Computed values

We ran binary-encounter-Bethe (BEB) theory on G0W0 levels//ωB97X-D3(BJ) on gaseous NbS (name: niobium monosulfide) (remark: not checked against measurements) and found that its peak value of the total electron ionisation cross-section Q_ion is 11.6 Å² and its electron energy at which the ionization cross section peaks is 54 eV.
When a Ga_Ge-Va_O pair in rutile GeO2 (P4_2/mnm, no. 136) (q = 0, S = 1/2, approximate Cs symmetry) is calculated with DD-PBE0 on HSE06 geometries (remark: this charge is never the stable one), the sum of Ga atomic spin populations is 0.08 electrons, the sum of Ge atomic spin populations is 0.49 electrons and the sum of O atomic spin populations is 0.43 electrons.
When the reaction Ni(CH2CHCH2)(Cp)* → Ni(Cp)* + CH2CHCH2* on Al-terminated NiAl(100) is calculated with rev-vdW-DF2 (remark: the saddle has no imaginary mode on a rigid slab; the barrier may be too low, as DFT didn't follow the whole path), the stretched Ni-C bond length in the TS geometry (bond breaking) is 3.27 Å, the net QTAIM charge on the adsorbate in the transition state is -4.74 e and the change in forward activation energy on including zero-point energy is -0.03 eV.
We ran ωB97M-V//ωB97X-D3(BJ) on the gas-phase reaction Al(CH3CH(CH3)O)(CH3)2 + SiF(OSiH3)3 → Al(CH3CH(CH3)O)(CH3)F + Si(CH3)(OSiH3)3 (second reactant: a molecular model of a fluoride; surface modeled: silica) (remark: not checked against measurements; a lower saddle may exist) and found that its enthalpy of the singlet transition state relative to the separated reactants at 298 K is 40.0 kJ/mol.
When an O atom (bonded to 1 Ga and 2 Zn; 2.45 Å from the defect) at an O vacancy with one H 2.0 Å away (charge -1; as H on metal; the missing O was bonded to 2 Ga and 2 Zn; the metals nearest to the vacant site are Ga at 1.5 Å, Zn at 1.6 Å, Ga at 2.0 Å, Zn at 2.7 Å and Zn at 2.8 Å) in amorphous Ga-Zn oxide (Ga:Zn = 2:1) is calculated with LAK on r2SCAN geometries (remark: such values missed their lab check; a learned potential made the glass; metals trap two of the electrons), the NQCC C_Q for ¹⁷O is 3.46 MHz.
We ran DD-r2SCAN on the point defect C_O in alpha-Al2O3 (R-3c, no. 167) (net spin moment: 2 μB for charge 0, 1 μB for charge -1) and found that its generalized coordinate change ΔQ, charge states 0/-1 is 1.53 amu^½ Å and its largest shift in atomic position between the relaxed 0 and -1 charge states is 0.11 Å.
We ran harmonic transition-state theory on rev-vdW-DF2 on the reaction SiH2Cl2* → SiH2Cl* + Cl* on Si-terminated IrSi(011) (axes b < a < c) precovered with 2.5 CH2CHCH2 per nm² (simulation cell of 1.57 nm² in the surface plane) (remark: this method missed its lab check on clean surfaces' barriers; DFT didn't follow the whole path) and found that its log10 k_fwd (s⁻¹) at 200 °C is 6.9, its log10 k_fwd (s⁻¹) at 300 °C is 7.6, its log10 k_fwd (s⁻¹) at 400 °C is 8.1, its log10 of the reverse rate coefficient in s⁻¹ per surface site at 300 °C, for unit coverages of the reacting species is -4.8 and its log10 of the reactive sticking coefficient at 300 °C, neglecting site blocking by the layer is -5.2.
When P on S's site in galena (PbS) (Fm-3m) (with the pure elements as reservoirs) is calculated with r2SCAN+rVV10 with HSE06 band edges (remark: not checked against measurements), the formation energy with the Fermi level at midgap is 1.51 eV and the preferred defect charge q with the electron chemical potential at mid-gap is -1 e.
When an N atom (bonded to 3 Ga at 1.93 to 1.95 Å and 1 Ge at 2.03 Å; bonded to the added Ge; 1.6 Å into the GaN from the interface at the Ga face (0001) of GaN) at a Ga dangling bond (backed by three N) with Ge in place of the Ga (charge 0; 0.6 Å into the GaN from the interface at the Ga face (0001) of GaN) in a stack of GaN(0001) with an overlayer of Al2SiO5 is calculated with HSE06 ΔSCF (remark: atoms' shifts narrowly missed their lab check; one small model of the interface), the N 1s binding energy minus its average over interior sites of the GaN without the defect is -0.01 eV.
We ran PBEsol on the band of the Si-O stretch of O bonded to Ge and Si (mixed with the bend of OH bonded to Ge; Ge-O stretch of O bonded to Ge and Si; 2 modes per cell) at the reacting site before the step Ge-O-H* + HfCl4 → Ge-O-HfCl3* + HCl (earlier: GeCl4 binds at O-H and loses Cl as HCl, then H2O replaces the grafted group's Cl with OH, releasing HCl (three times)) on α-cristobalite SiO2(101) with a single-silanol density of 4.9 nm⁻² (lateral cell size 1.6 nm²) (remark: not checked against measurements; rough, from few k-points) and found that its IR intensity per cell summed over both in-plane directions is 330 km/mol.
When a surface Hf atom (bonded to 4 O and 2 F, and to C of the adsorbate; 1.0 Å below the adsorbate-free surface's top heavy atom) beside intact adsorbed C2H4 on fluorinated monoclinic HfO2(001), with 7.6 bridging F per nm² (coverage 0.95 per nm²) is calculated with HSE06 ΔSCF on r2SCAN+rVV10 geometries (remark: its lab check passed, but had no case like this; one of several forms of this termination; the surface is metastable, as it has a lower form; its calibration, in a metal, may not carry over; less sure for a transition metal in a compound), the Hf 4f7/2 binding energy (referenced to the vacuum level of the adsorbate-free surface, calibrated to one measured line) is 22.76 eV.
When the reaction O-H* + TiBr4 → O-TiBr3* + HBr (first ligand exchange) on anatase TiO2(001) with a terminal hydroxyl coverage of 4.7 OH/nm² (1.28 nm² slab cell) is calculated with rev-vdW-DF2//r2SCAN+rVV10 (remark: r2SCAN+rVV10 missed its lab check on barriers; a lower path may exist; other bonds change too), the activation energy from the adsorbed state is 0.81 eV and the effective energy barrier including the desorption step (largest climb from any state to any later state) is 0.81 eV.